DFT results

crystal & case & method & remark & (+2/+1) charge transition level above the VBM of Si0.25Ge0.75 [eV] & (+2/0) charge transition level above the VBM of Si0.25Ge0.75 [eV] & (+1/0) charge transition level above the VBM of Si0.25Ge0.75 [eV] \\
\hline
O vacancy with added 2 H near the interface of SiO2 on relaxed Si0.25Ge0.75(001) & 0.0 Å into the amorphous SiO2 from interface 1 & TASK & one site in one model; one charge is only metastable; the passivant doesn't stay bonded at the defect; the same calculation in HSE06 missed its lab check & -0.49 & -2.30 & -4.11 \\